Computed values

Se vacancy with added 2 F near the interface of amorphous Al2O3 on monolayer WSe2, 1.6 Å into the monolayer WSe2 from interface 1 by HSE06+D3(BJ) (remark: one site in one model; a metastable level; the passivant doesn't stay bonded at the defect; includes a wider rearrangement of the stack; this method missed its lab check) → thermodynamic charge transition level ε(-1/-2) relative to the valence band maximum of monolayer WSe2 1.54 eV
Se vacancy with added Cl near the interface of amorphous HfO2 on monolayer WSe2, 1.6 Å into the monolayer WSe2 from interface 1 by HSE06+D3(BJ) (remark: one site in one model; its depth differs with its charge; this method missed its lab check) → thermodynamic charge transition level ε(+1/-1) relative to the valence band maximum of monolayer WSe2 1.05 eV, thermodynamic charge transition level ε(-1/-2) relative to the valence band maximum of monolayer WSe2 1.21 eV